Zn/GaSb(110) contact
functional: r2SCAN meta-GGA
areal energy density of the interface: 0.64 J m⁻²